a-SiO2/largely crystalline HfO2 with a mixed LuO_x–LaO_x layer (75% Lu, 25% La)
functional: DFT (r2SCAN)
remark: a learned potential made the glass
ΔVth: -0.294 V
added thickness: 2.599 Å
excess energy per cation over the crystalline oxide: -0.017 eV

a-SiO2/largely crystalline HfO2 with a layer of AcO_x at an areal cation density of 3.6×10¹⁴/cm²
functional: DFT (r2SCAN)
remark: a learned potential made the glass; this method failed its lab check
ΔVth: -0.321 V
added thickness: 1.689 Å
excess energy per cation over the crystalline oxide: -0.985 eV

a-SiO2/largely crystalline HfO2 with a mixed PaO_x–GaO_x layer (75% Pa, 25% Ga)
functional: DFT (r2SCAN)
remark: a learned potential made the glass
ΔVth: -0.136 V
added thickness: 3.018 Å
excess energy per cation over the crystalline oxide: 0.242 eV

amorphous SiO2/largely crystalline HfO2 with a layer of Zr oxide
functional: DFT (r2SCAN)
remark: a learned potential made the glass
ΔVth: -0.075 V
added thickness: 2.631 Å
excess energy per cation over the crystalline oxide: 0.368 eV

a-SiO2/largely crystalline HfO2 with a mixed PmO_x–LuO_x layer (75% Pm, 25% Lu)
functional: DFT (r2SCAN)
remark: a learned potential made the glass
ΔVth: -0.465 V
added thickness: 2.615 Å
excess energy per cation over the crystalline oxide: -0.171 eV

a-SiO2/largely crystalline HfO2 with a mixed BaO_x–ThO_x layer (50% Ba, 50% Th)
functional: DFT (r2SCAN)
remark: a learned potential made the glass
ΔVth: -1.018 V
added thickness: 3.145 Å
excess energy per cation over the crystalline oxide: -0.488 eV

amorphous SiO2/largely crystalline HfO2 with an oxide layer of 75% Tl and 25% Al
functional: DFT (r2SCAN)
remark: a learned potential made the glass
ΔVth: -1.077 V
added thickness: 2.556 Å
excess energy per cation over the crystalline oxide: -0.474 eV

amorphous SiO2/largely crystalline HfO2 with an oxide layer of Ba
functional: DFT (r2SCAN)
remark: a learned potential made the glass
ΔVth: -1.329 V
added thickness: 3.109 Å
excess energy per cation over the crystalline oxide: -1.415 eV

a-SiO2/largely crystalline HfO2 with a mixed ScO_x–WO_x layer (50% Sc, 50% W)
functional: DFT (r2SCAN)
remark: a learned potential made the glass
ΔVth: -0.121 V
added thickness: 3.280 Å
excess energy per cation over the crystalline oxide: 0.094 eV

a-SiO2/largely crystalline HfO2 with a mixed TlO_x–TiO_x layer (75% Tl, 25% Ti)
functional: DFT (r2SCAN)
remark: a learned potential made the glass
ΔVth: -0.962 V
added thickness: 2.646 Å
excess energy per cation over the crystalline oxide: -0.594 eV

a-SiO2/largely crystalline HfO2 with a mixed TiO_x–WO_x layer (75% Ti, 25% W)
functional: DFT (r2SCAN)
remark: a learned potential made the glass
ΔVth: -0.244 V
added thickness: 2.939 Å
excess energy per cation over the crystalline oxide: 0.252 eV

a-SiO2/largely crystalline HfO2 with a mixed GdO_x–ThO_x layer (75% Gd, 25% Th)
functional: DFT (r2SCAN)
remark: a learned potential made the glass
ΔVth: -0.355 V
added thickness: 2.784 Å
excess energy per cation over the crystalline oxide: 0.040 eV

a-SiO2/largely crystalline HfO2 with a mixed SmO_x–TaO_x layer (75% Sm, 25% Ta)
functional: DFT (r2SCAN)
remark: a learned potential made the glass
ΔVth: -0.351 V
added thickness: 2.965 Å
excess energy per cation over the crystalline oxide: -0.182 eV

a-SiO2/largely crystalline HfO2 with a mixed AgO_x–BO_x layer (75% Ag, 25% B)
functional: DFT (r2SCAN)
remark: a learned potential made the glass
ΔVth: -0.777 V
added thickness: 1.978 Å
excess energy per cation over the crystalline oxide: -0.004 eV

a-SiO2/largely crystalline HfO2 with a mixed PO_x–BaO_x layer (75% P, 25% Ba)
functional: DFT (r2SCAN)
remark: a learned potential made the glass
ΔVth: -0.817 V
added thickness: 3.685 Å
excess energy per cation over the crystalline oxide: -1.342 eV

a-SiO2/largely crystalline HfO2 with a mixed BaO_x–CsO_x layer (75% Ba, 25% Cs)
functional: DFT (r2SCAN)
remark: a learned potential made the glass
ΔVth: -1.542 V
added thickness: 3.309 Å
excess energy per cation over the crystalline oxide: -1.465 eV

SiO2(amorphous)/HfO2(largely crystalline) with a layer of 50% In–50% Nb mixed oxide containing 10.9×10¹⁴ cations/cm²
functional: DFT (r2SCAN)
remark: a learned potential made the glass; this method failed its lab check
ΔVth: -0.185 V
added thickness: 4.273 Å
excess energy per cation over the crystalline oxide: 0.191 eV

a-SiO2/largely crystalline HfO2 with a mixed AgO_x–MgO_x layer (50% Ag, 50% Mg)
functional: DFT (r2SCAN)
remark: a learned potential made the glass
ΔVth: -0.776 V
added thickness: 1.689 Å
excess energy per cation over the crystalline oxide: 0.084 eV

a-SiO2/largely crystalline HfO2 with a mixed BO_x–CeO_x layer (50% B, 50% Ce)
functional: DFT (r2SCAN)
remark: a learned potential made the glass
ΔVth: -0.518 V
added thickness: 2.612 Å
excess energy per cation over the crystalline oxide: 0.366 eV

a-SiO2/largely crystalline HfO2 with a mixed AcO_x–GdO_x layer (75% Ac, 25% Gd)
functional: DFT (r2SCAN)
remark: a learned potential made the glass
ΔVth: -0.620 V
added thickness: 3.186 Å
excess energy per cation over the crystalline oxide: -0.596 eV

a-SiO2/largely crystalline HfO2 with a mixed SrO_x–MoO_x layer (75% Sr, 25% Mo)
functional: DFT (r2SCAN)
remark: a learned potential made the glass
ΔVth: -0.851 V
added thickness: 2.967 Å
excess energy per cation over the crystalline oxide: -1.025 eV

a-SiO2/largely crystalline HfO2 with a mixed VO_x–BeO_x layer (75% V, 25% Be)
functional: DFT (r2SCAN)
remark: a learned potential made the glass
ΔVth: 0.000 V
added thickness: 3.011 Å
excess energy per cation over the crystalline oxide: -0.020 eV

a-SiO2/largely crystalline HfO2 with a mixed BO_x–ZrO_x layer (75% B, 25% Zr)
functional: DFT (r2SCAN)
remark: a learned potential made the glass
ΔVth: -0.006 V
added thickness: 2.335 Å
excess energy per cation over the crystalline oxide: 0.162 eV

a-SiO2/largely crystalline HfO2 with a mixed NbO_x–SnO_x layer (50% Nb, 50% Sn)
functional: DFT (r2SCAN)
remark: a learned potential made the glass
ΔVth: -0.095 V
added thickness: 3.035 Å
excess energy per cation over the crystalline oxide: 0.418 eV

a-SiO2/largely crystalline HfO2 with a mixed NbO_x–AcO_x layer (75% Nb, 25% Ac)
functional: DFT (r2SCAN)
remark: a learned potential made the glass
ΔVth: -0.181 V
added thickness: 3.356 Å
excess energy per cation over the crystalline oxide: -0.333 eV

SiO2(amorphous)/HfO2(largely crystalline) with a layer of 50% Tc–50% Y mixed oxide containing 3.6×10¹⁴ cations/cm²
functional: DFT (r2SCAN)
remark: a learned potential made the glass; this method failed its lab check
ΔVth: -0.266 V
added thickness: 2.197 Å
excess energy per cation over the crystalline oxide: 0.097 eV

amorphous SiO2/largely crystalline HfO2 with an oxide layer of 75% W and 25% Sr
functional: DFT (r2SCAN)
remark: a learned potential made the glass
ΔVth: -0.501 V
added thickness: 3.913 Å
excess energy per cation over the crystalline oxide: -0.457 eV

a-SiO2/largely crystalline HfO2 with a mixed SrO_x–EuO_x layer (75% Sr, 25% Eu)
functional: DFT (r2SCAN)
remark: a learned potential made the glass
ΔVth: -1.008 V
added thickness: 2.528 Å
excess energy per cation over the crystalline oxide: -0.877 eV

a-SiO2/largely crystalline HfO2 with a mixed DyO_x–TiO_x layer (50% Dy, 50% Ti)
functional: DFT (r2SCAN)
remark: a learned potential made the glass
ΔVth: -0.219 V
added thickness: 2.481 Å
excess energy per cation over the crystalline oxide: -0.028 eV

a-SiO2/largely crystalline HfO2 with a mixed YO_x–LuO_x layer (75% Y, 25% Lu)
functional: DFT (r2SCAN)
remark: a learned potential made the glass
ΔVth: -0.288 V
added thickness: 2.543 Å
excess energy per cation over the crystalline oxide: -0.027 eV

a-SiO2/largely crystalline HfO2 with a mixed TaO_x–LuO_x layer (75% Ta, 25% Lu)
functional: DFT (r2SCAN)
remark: a learned potential made the glass
ΔVth: 0.035 V
added thickness: 3.111 Å
excess energy per cation over the crystalline oxide: 0.155 eV

a-SiO2/largely crystalline HfO2 with a mixed NaO_x–SnO_x layer (75% Na, 25% Sn)
functional: DFT (r2SCAN)
remark: a learned potential made the glass
ΔVth: -1.238 V
added thickness: 1.842 Å
excess energy per cation over the crystalline oxide: -0.881 eV